DFT results

Au$_7$Hg(0001) slab in R-3m by r2SCAN → E$_{ads}$(H) from r2SCAN 0.15 eV, E$_{ads}$(O) from r2SCAN 2.21 eV, r²SCAN adsorption energy difference ΔE_H* − ΔE_O* -2.06 eV
Fe2CoNiAs8 in P-1, (001) surface, slab: large by r2SCAN → E$_{ads}$(H) from r2SCAN -0.22 eV, E$_{ads}$(O) from r2SCAN 0.96 eV, r²SCAN adsorption energy difference ΔE_H* − ΔE_O* -1.17 eV